Calculated properties

* Mo((CH3)3CN)2(N(CH3)2)2 adsorbed on Mo(110) precovered with 24.0 B per nm², lateral cell area: 1.75 nm²: rev-vdW-DF2 (remark: this method missed its lab check on clean surfaces; the search may have missed a lower arrangement of the layer) ΔE$_{ads}$ relative to the clean surface (positive = weaker adsorption) 0.41 eV
* a-In-Zn-O (cation ratio In:Zn = 5:1), O atom (bonded to 2 In and 2 Zn; 2.54 Å from the defect) at an O vacancy with one H 3.4 Å away (charge -1; as H on metal; the missing O was bonded to 3 In and 1 Zn; the metals nearest to the vacant site are In at 1.7 Å, In at 2.0 Å, In at 2.4 Å, In at 2.5 Å and Zn at 3.7 Å): LAK on r2SCAN geometries (remark: such values missed their lab check; a learned potential made the glass; the structure isn't a minimum in HSE06; it may ionize in a larger cell; metals trap two of the electrons, and in HSE06 such forms are almost never as stable as charge +1) ¹⁷O quadrupole coupling constant (C_Q) -1.58 MHz
* the gas-phase ligand exchange WH(O)2Cl + BH3 → WH2(O)2 + BH2Cl: collision-limit rate theory on CCSD(T)//ωB97X-D3(BJ) (remark: not checked against measurements; no saddle was found, and the real rate may be far lower; the pair may be trapped as a complex) upper-bound log₁₀[k$_{∞}$(100 °C)/(cm³ molec⁻¹ s⁻¹)] -17.0, upper-bound log₁₀[k$_{∞}$(200 °C)/(cm³ molec⁻¹ s⁻¹)] -15.3, upper-bound log₁₀[k$_{∞}$(300 °C)/(cm³ molec⁻¹ s⁻¹)] -14.2, upper-bound log₁₀[k$_{∞}$(400 °C)/(cm³ molec⁻¹ s⁻¹)] -13.4
* bulk CoO (space group Fm-3m), etch reaction CoO(s) + 2 H(Me2amd)(g) → Co(Me2amd)2(g) + H2O(g) (Me2amd = N,N'-dimethylacetamidinate): HSE06-D3(BJ)//r2SCAN+rVV10 (remark: only r2SCAN+rVV10 has a lab check's verdict; another spin state is close in energy) overall ΔE per removed atom 1.53 eV
* isolated slab with 6 metal-atom layers built from bulk antipolar Pbca ZrO$_{2}$ in the (001) orientation, orientation indexed to a 10.1 × 5.3 × 5.1 Å cell, clean slab, 1 substitutional Ge at Zr sites in each 53 Å² lateral cell, dopants in cation layer 1 from the surface: r2SCAN+rVV10 (remark: not checked against measurements) average bond-vector change from doping in cation layer 1, counting from the doped side 0.70 angstrom, average bond-vector change from doping in cation layer 2, counting from the doped side 0.19 angstrom, average bond-vector change from doping in cation layer 3, counting from the doped side 0.08 angstrom, average bond-vector change from doping in cation layer 4, counting from the doped side 0.03 angstrom, average bond-vector change from doping in cation layer 5, counting from the doped side 0.01 angstrom, average bond-vector change from doping in cation layer 6, counting from the doped side 0.01 angstrom
* zinc-blende GaAs (space group F-43m), Pt on Ga's site, charge -2, spin 1/2, about Cs symmetry, nucleus: Ga with 4 As at 2.43 to 2.47 Å, 3.84 Å from the atom with the most spin, mean of 2 alike: r2SCAN on HSE06 geometries (remark: the isotropic part lacks core polarization; in a test radical the isotropic part was over 25% off the all-electron value) isotropic hyperfine parameter a(⁶⁹Ga) 128 MHz, axial hyperfine coupling constant b of ⁶⁹Ga (with A∥ = a + 2b) 5.66 MHz
* gaseous Pt(CO)2(thf), name: dicarbonyl(tetrahydrofuran)platinum: binary-encounter-Bethe (BEB) theory on G0W0 levels//ωB97X-D3(BJ) (remark: not checked against measurements) total ionization cross section at an incident electron energy of 70 eV 26.1 Å², total ionization cross section at an incident electron energy of 100 eV 25.8 Å², total ionization cross section at an incident electron energy of 200 eV 21.1 Å², total ionization cross section at an incident electron energy of 500 eV 12.7 Å², total ionization cross section at an incident electron energy of 1000 eV 7.78 Å²
* Si self-diffusion along the Σ3 (111)[1-10] symmetric tilt grain boundary in diamond-cubic Si, q = 0: r2SCAN meta-GGA (remark: not checked against measurements; a filled level lies in the conduction band, so the defect's own charge may not be the cell's) Arrhenius activation energy for diffusion along [1$\bar{1}$0], including any point-defect formation term 4.08 eV, Arrhenius activation energy for diffusion along [11$\bar{2}$], including any point-defect formation term 4.08 eV
* perovskite BaZrO$_{3}$:La,N (1 La_Ba + 1 N_O per 8 f.u.), lowest-energy configuration found, zero stress, space group C2, pseudocubic axes with a ≤ b ≤ c: r2SCAN+rVV10 (remark: not checked against measurements) cell parameter a 4.172 angstrom, unit-cell dimension b 4.172 angstrom, c 4.207 angstrom, volume per formula unit 73.22 Å³, ⟨B–X–B⟩ angle (B = octahedral cation, X = bridging anion) 167.6 degrees, maximum angular distortion of the unit cell from 90° 0.1 degrees
* reaction Cu(dmap)2* → Cu(dmap)* + dmap* on Al-terminated θ-CuAl2(001), dmap: 1-dimethylamino-2-propoxide: harmonic transition-state theory on RPBE//rev-vdW-DF2 (remark: a bond is so stretched that an adsorbate may be little more than its pieces) log₁₀ of the forward rate constant k$_{f}$ (s⁻¹) at 200 °C 12.0, log₁₀ of the forward rate constant k$_{f}$ (s⁻¹) at 300 °C 12.1, log₁₀ of the forward rate constant k$_{f}$ (s⁻¹) at 400 °C 12.2
* gaseous NiCl2(cod), name: dichloro(1,5-cyclooctadiene)nickel: G0W0@ωB97X-D3(BJ)//ωB97X-D3(BJ) (remark: not checked against measurements) binding energy of occupied level 25, counted from the highest, with levels of like energy grouped 14.1 eV, binding energy of occupied level 26, counted from the highest, with levels of like energy grouped 14.3 eV, binding energy of occupied level 27, counted from the highest, with levels of like energy grouped 14.5 eV, binding energy of occupied level 28, counted from the highest, with levels of like energy grouped 14.8 eV, binding energy of occupied level 29, counted from the highest, with levels of like energy grouped 15.0 eV, binding energy of occupied level 30, counted from the highest, with levels of like energy grouped 15.1 eV
* non-crystalline SiO$_{2}$ bearing 4.1 fluorine atoms per nm², etch step (*O)2SiF2 + CF4(g) → (*O)SiF3 + *OCF3 (CF4 breaking the Si-O back bond; once the site has reacted with 1 HF), central Si with r(Si–F) = 1.56, 1.57 Å and r(Si–O) = 1.60, 1.60 Å before reaction, scissile bond 1.60 Å, A$_{cell}$ = 1.45 nm²: HSE06-D3(BJ)//r2SCAN+rVV10 (remark: r2SCAN+rVV10 missed its lab check on barriers; one patch of a glass that a learned potential made; one site of one small amorphous model; the surface is metastable, as it has a lower form) activation barrier relative to the adsorbed reactants 3.43 eV, E(TS) − E(separated reactants) 3.24 eV, E$_{a}$,rev 3.40 eV, effective barrier (largest energy rise from an earlier to a later state along the pathway) 3.43 eV
* the reaction Rh(MeCp)(chd)* → Rh(MeCp)* + chd* on Rh(211) precovered with 7.9 O per nm², 1.78 nm² cell, chd: 1,3-cyclohexadiene: rev-vdW-DF2 (remark: the barrier may be too high, as the path starts above the reactants' lowest state; the surface itself rearranges; the layer rearranges into a higher form than its reference, and a lower one may exist) Rh–C distance in the transition state, breaking bond 2.52 angstrom, rigid-slab imaginary frequency at the first-order saddle point, given as a positive number 21 cm^-1, net QTAIM charge on the adsorbate in the transition state 0.19 e, ZPE correction to E$_{a}$,fwd -0.02 eV
* hydroxylated (001) surface of monoclinic HfO$_{2}$ with 7.6 bridging OH groups per nm², Cl atom (bonded to Cl, and to Hf of the surface; accepting an H bond from O) of intact adsorbed Cl2, adsorption density 0.95 nm⁻²: r2SCAN on r2SCAN+rVV10 geometries (remark: less sure, as electrons probably drifted into a level that the hole pulls down) net Bader charge of the core-ionized chlorine atom, core-hole charge included 0.33 e, change in adsorbate Bader electron population from the ground state to the core-hole state (overestimates electron transfer) 0.41
* hafnium zirconate (space group P2$_{1}$), Bi replacing Hf (Bi$_{Hf}$), chemically ordered alloy, elemental reservoirs (Δμ$_{i}$ = 0 for all species): r2SCAN with HSE06 band edges (remark: not checked against measurements) defect formation energy at mid-gap 8.12 eV, equilibrium charge state for a mid-gap Fermi level -1 e
* Si-H bond of Si(SiH$_{3}$)(OH)$_{2}$-H, a model cluster for silicon, oxidized by aqueous H$_{2}$O$_{2}$ in the presence of HF, 3 additional explicit water molecules, 1 M preassociated etchant, stepwise oxidation: PBE0-D3(BJ)/SMD//B3LYP-D4 (remark: this method missed its lab check) G(reactant complex) − G(separated reactants) at 25 °C 7.1 kJ/mol, Gibbs free energy of the first transition state (Si-O bond formation and 2 H transfers) relative to the separated reactants at 25 °C 60.5 kJ/mol, relative Gibbs energy of the intermediate adduct (25 °C, separated reactants taken as zero) 58.4 kJ/mol, relative free energy of the second TS (reference: separated reactants), H–O bond forming as the Si–H and O–O bonds break, with 2 H transfers, 25 °C 88.1 kJ/mol, G(product complex) − G(separated reactants) at 25 °C -457.6 kJ/mol
* amorphous Ga-Zn oxide (Ga:Zn = 1:2), O atom (bonded to 2 Ga and 2 Zn at 1.89 to 2.21 Å), defect-free, quenched sample 7: HSE06 on r2SCAN geometries (remark: such values missed their lab check; a learned potential made the glass) ¹⁷O quadrupole coupling constant (C_Q) -3.15 MHz
* low-k organosilicate glass (SiCOH) with a 1:1 CH3:Si ratio (Si$_{22}$C$_{22}$O$_{33}$H$_{66}$ supercell), reaction Si-O + H2S → Si-SH + H-O of one molecule with one Si-O bond, selected typical bond: 1.62 Å, target Si coordination: 3 O and 1 C, leaving O coordination: 2 Si, bond angle at that O: 148°, reported for the reaction's final state: r2SCAN+rVV10 (remark: the glass is a bond-switching model) net charge on the attacked Si by Bader partitioning 3.02 e, Bader charge on the leaving O atom -1.49 e, q$_{Bader}$(S of the molecule) -0.70 e, AIM charge on the hydrogen atom being transferred 0.67 e
* cubic OsAl (space group Pm$\bar{3}$m), Zn replacing Al (Zn$_{Al}$): RPBE on r2SCAN geometries (remark: not checked against measurements) defect formation energy of dissolved Zn, chemical potentials fixed by bulk Zn and bulk Al 1.73 eV
* reaction star-C4* → CCC* + C* on Al/Co-terminated CoAl(110), star-C4: three bare carbon atoms around a fourth: harmonic transition-state theory on optB88-vdW//rev-vdW-DF2 (remark: the same calculation in rev-vdW-DF2 missed its lab check on barriers; the program warned about an electronic state) log10(k$_{rev}$/s⁻¹) at 300 °C, per site at unit coverages -4.5
* MgO (space group Fm-3m), Re on Mg's site, charge -1, no free-carrier scattering, 1e20 defects/cm³: PBEsol (partly with r2SCAN force constants) + T-matrix and Boltzmann transport (remark: the same calculation in r2SCAN missed its lab check on dopants that give free carriers; the defect's scattering is probably a little low) κ$_{L}$ (300 K, boundary MFP 20 nm) 15.2 W/mK, κ$_{L}$ (300 K, boundary MFP 100 nm) 21.4 W/mK, κ$_{L}$ (300 K, boundary MFP 1000 nm) 26.5 W/mK
* a-In-Zn-O (cation ratio In:Zn = 1:2), O atom (bonded to 1 In and 3 Zn; 3.23 Å from the defect) at an O vacancy with one H 2.6 Å away (charge -1; as H on metal; the missing O was bonded to 2 In and 1 Zn; the metals nearest to the vacant site are Zn at 1.7 Å, In at 1.7 Å, In at 1.9 Å, In at 3.2 Å and Zn at 3.7 Å): HSE06 on r2SCAN geometries (remark: such values missed their lab check; a learned potential made the glass; metals trap two of the electrons, and in HSE06 such forms are almost never as stable as charge +1) ¹⁷O quadrupole coupling constant (C_Q) 2.49 MHz
* the aqueous equilibrium [NiBr(H2O)5]⁺ + Br⁻ ⇌ [NiBr2(H2O)4] + H2O: PBE0-D3(BJ)/SMD//B3LYP-D4 with 12 explicit outer waters (remark: the same calculation in ωB97M-V/SMD missed its lab check; the method's mean absolute error on like measurements is 3.3 log units) lg K for complex formation at 25 °C -1.7
* perovskite BaZrO$_{3}$ with 2 Zr replaced by Sn in a supercell of 8 formula units, single stress-free SQS, space group P4/mmm, pseudocubic axes a ≤ b ≤ c, single-domain response at 0 K and constant strain: r2SCAN+rVV10 with PBEsol's Born charges and ε∞ (remark: this method missed its lab check; its symmetry isn't settled) isotropic average of the static dielectric tensor 36.0, static κ along the a axis 34.8, static ε$_{r}$ along b 34.8, c-axis static κ 38.3